Simulation summary

Within r2SCAN meta-GGA, Cr5Fe in Cmmm is found to have a Fe-site V_zz of 0.67 ×10²¹ V/m² and an EFG asymmetry parameter η at the Fe site of 0.16. Within r2SCAN meta-GGA, Ni₃AuC in Pm3̄m is found to have a total magnetic moment per atom of 0.18 μ_B/atom. Within r2SCAN meta-GGA, ZnBeS2 in Pmc21 is found to have a Zn-site V_zz of -1.38 ×10²¹ V/m², an EFG asymmetry parameter η at the Zn site of 0.15, a magnitude of e²qQ/h at the Zn site of 4.06 MHz, a highest nuclear quadrupole resonance frequency of zinc of 1.21 MHz, a Be-site V_zz of 0.066 ×10²¹ V/m² and an EFG asymmetry parameter η at the Be site of 0.92. Sc2Ti2CBi2 in I4/mmm was studied in r2SCAN meta-GGA (remark: metallic, and in good metals electrons carry most of the heat), where its ratio of bulk to shear moduli (K/G) equals 1.68, its compressional wave velocity equals 4.30 km/s, its v_t equals 2.47 km/s, its mean sound velocity v_m equals 2.75 km/s, its characteristic Debye temperature Θ equals 302 K and its κ_min equals 0.70 W m⁻¹ K⁻¹.